Computed values

* As4 Ga3 P2 Sb3 (space group P3m1): GGA-PBEsol density of states within about 0.4 eV of the Fermi level 0.321 states/eV per atom
* V2MoO8 (space group Cmm2), +1.5% uniaxial strain along [100]: GW (G0W0 from r²SCAN) calculated smallest direct gap 2.425 eV
* TiRh5 (space group Cmmm): DFT-LDA density of states within about 0.2 eV of the Fermi level 1.088 states/eV per atom
* AuInSe2 (space group R-3m): RPA@r²SCAN formation energy -0.37 eV per atom
* SiO2 (space group P6222), +1.6% uniaxial strain along [0001]: DFT-LDA energy relative to the unstrained cell 1.020 meV/atom, uniaxial stress, positive in tension 1.603 GPa
* Bi1 S3 Sc1 Se2 Sn2 (space group Cm), +1.2% isotropic strain within the (001) plane: r2SCAN meta-GGA volume 27.4 Å³ per atom
* MgHg2Zn3Te6 (space group P3m1), -1.2% biaxial strain in the (10-10) plane: HSE06 hybrid DFT calculated band gap 1.15 eV
* Ag3 Ti2 (space group P4/nmm): SCAN+rVV10 density of states within about 0.2 eV of the Fermi level 0.437 states/eV per atom, spin polarisation near the Fermi level 8.29 %, largest spin moment on one atom 0.614 μB
* cubic SrVO$_{3}$, sheared by +4.5% between the [110] and [001] axes: GGA-PBEsol calculated band gap 0.00 eV
* Ga1 In1 S1 Te1 (space group Ima2), pressurized to 3 GPa: HSE06 hybrid DFT calculated band gap 0.51 eV
* Ba1 O6 Sr1 Zr2 (space group R3m), pressurized to 5 GPa: HISS+SOC calculated band gap 5.74 eV
* Fe3 Ti2 W1 (space group P4/mmm): DFT-LDA calculated band gap 0.00 eV
* rock-salt tin selenide (space group Fm-3m), Pmmn before relaxation: DFT-LDA shear modulus (Hill average) 36.20 GPa, Young's modulus (Hill average) 90.16 GPa, Poisson's ratio (Hill average) 0.245, longitudinal speed of sound in a polycrystal 4.098 km/s, transverse speed of sound in a polycrystal 2.381 km/s, elastic Debye temperature 266.5 K; vs measured: SnSe (Pnma): transverse speed of sound = 1250 m/s (ultrasonic pulse echo); SnSe (phase not stated): Debye temperature = 210 K (80 K); SnSe (α, Pnma): shear modulus = 16 GPa, Young's modulus = 39 GPa, Poisson's ratio = 0.22, longitudinal speed of sound = 2717 m/s
* K2SiBr6 (space group I4/m): HSEsol reflectance at 589 nm 9.280 %, refractive index at 589 nm 1.876, extinction coefficient at 589 nm 0.000, refractive index at 193 nm 2.413, extinction coefficient at 193 nm 0.089
* FeCoIn (space group P63/mmc): PBEsol+DMFT calculated band gap 0.00 eV
* SiGe (space group Pmma): r2SCAN meta-GGA bulk modulus 85 GPa
* RuIn2 (space group P4/mmm): DFT-LDA (remark: doubtful: it includes the strain energy of another functional's geometry) formation energy -0.08 eV per atom
* Ca3Mg2Cu2As4 (space group P-3m1): TASK calculated smallest direct gap 1.559 eV
* C1 In2 N2 O2 (space group P-3m1): HSE06 hybrid DFT calculated band gap 3.38 eV
* Cr1 Rh4 (space group I4/m), -1% isotropic strain within the (001) plane: MS-B86bl magnetic moment 0.37 μB per atom
* CsCl-type ruthenium aluminide, sheared by +1.5% between the [001] and [110] axes: GGA-PBEsol density of states within about 0.2 eV of the Fermi level 0.780 states/eV per atom, mean Fermi velocity 5.642 10⁵ m/s, energy relative to the unstrained cell 1.286 meV/atom, shear stress 2.087 GPa
* Hf2 N3 Na1 (space group P-3m1): PET-OMAD-S+D3(BJ) (machine-learned potential) volume 12.0 Å³ per atom
* Al9 Cu2 (space group P2$_{1}$/c): r2SCAN meta-GGA volume 15.5 Å³ per atom
* Br6 K1 Re1 (space group R-3): DFT-LDA density of states within about 0.2 eV of the Fermi level 0.599 states/eV per atom, spin polarisation near the Fermi level 97.04 %, largest spin moment on one atom 1.438 μB